Within mBEEF, the (11-20) surface of Hf2C (R-3m) (8.1 Å film) (remark: doubtful: it includes the strain energy of another functional's geometry) is found to have a surface energy of 2.7 J/m2.
In₃Te (#166) was studied in HSE, where its calculated band gap equals 0.0 eV.